Simulation summary

When Au1 Te1 Y2 (space group Cmcm, #63) is calculated with r2SCAN+rVV10, the bulk modulus is 75 GPa.
When Al2 O1 Ti3 (space group P4132, #213) is calculated with r²SCAN, the bulk modulus is 158 GPa.
We ran r²SCAN on ZnMnTi2O6 (space group R3) and found that its bulk modulus is 183 GPa.
We ran r²SCAN on Nb1 Pd1 Ti2 (space group P4/mmm, #123) and found that its bulk modulus is 153 GPa.
When Sc3Rh4Al (space group R-3m) is calculated with r²SCAN, the bulk modulus is 163 GPa.
We ran r²SCAN on Ni1 V2 (space group P42/mnm, #136) and found that its bulk modulus is 215 GPa.
We ran r²SCAN on Cu1 F4 Sr1 (space group I4/mcm, #140) and found that its bulk modulus is 74 GPa.
When Ga1 O3 Si1 (space group P-31m, #162) is calculated with PBEsol, the bulk modulus is 149 GPa.
We ran r2SCAN+rVV10 on La2 Sr1 Te4 (space group I-42d, #122) and found that its bulk modulus is 48 GPa.
When EuGe2-type strontium digermanide is calculated with r²SCAN, the bulk modulus is 52 GPa.
When Ni3 O11 P3 (space group P21/c, #14) is calculated with r²SCAN, the bulk modulus is 70 GPa.
We ran r²SCAN on Na2AuAs (space group Cmcm) and found that its bulk modulus is 34 GPa.
We ran r²SCAN on Ge3 Te4 (space group Pnma, #62) and found that its bulk modulus is 24 GPa.
When Ge1 K1 Se4 Sm1 (space group P21, #4) is calculated with r²SCAN, the bulk modulus is 22 GPa.
We ran r²SCAN on Ba3 P6 Si4 (space group P21/m, #11) and found that its bulk modulus is 55 GPa.
When Cu2 Ga1 Zr1 (space group P63/mmc, #194) is calculated with r²SCAN, the bulk modulus is 141 GPa.
We ran r²SCAN on Nb1 Si1 Zr1 (space group Pnma, #62) and found that its bulk modulus is 160 GPa.
When Ca3 Li1 Ni1 (space group P21/m, #11) is calculated with r²SCAN, the bulk modulus is 20 GPa.
When Ge1 Ni1 O6 Te1 (space group P-31c, #163) is calculated with r2SCAN+U, the bulk modulus is 160 GPa.
When Ba3 In4 O9 (space group R32, #155) is calculated with r2SCAN+rVV10, the bulk modulus is 125 GPa.
We ran r2SCAN+U on Mg3 Ni1 O4 (space group I4/mmm, #139) and found that its bulk modulus is 175 GPa.
We ran r2SCAN+rVV10 on Ni3Si (trinickel silicide) (space group Pm-3m, #221) and found that its bulk modulus is 248 GPa.
We ran r²SCAN on Ir2 Ni1 (space group Immm, #71) and found that its bulk modulus is 330 GPa.
We ran r²SCAN on N6 Ti5 Zn1 (space group C2/m, #12) and found that its bulk modulus is 279 GPa.